Calculated properties

r2SCAN meta-GGA run on HfMn2Ga4 (Immm) (remark: doubtful) finished: heat of formation = -0.23 eV per atom
HSE06 hybrid DFT run on CoSc2O (R-3m) finished: minimum optical phonon frequency ω_min at the Γ point (imaginary modes negative) = 139.4 cm^-1
PBEsol+DMFT run on PbFe2Cl6 (P-31m), lattice parameters set to PbMn2Cl6 values finished: computed Eg = 3.13 eV
DD-PBE0 run on LaYO3 (R-3), -0.75% equibiaxial strain in (11-20) finished: computed Eg = 6.19 eV
SevenNet-0 (machine-learned potential) run on Mg2ZrMoN4 (P2/m) finished: minimum optical phonon frequency ω_min at the Γ point (imaginary modes negative) = 101.5 cm^-1
TASK run on SrPtBr6 (R-3m) (remark: doubtful) finished: electron effective mass m* = 0.29 m_0
rVV10 run on Bi2InSbTe6 (Pm) finished: heat of formation = -0.20 eV per atom
PET-OMAD-S (machine-learned potential) run on post-perovskite MgGeO3, +1% equibiaxial strain in (001) finished: strain energy = 2.286 meV/atom, mean biaxial stress (tension positive) = 3.911 GPa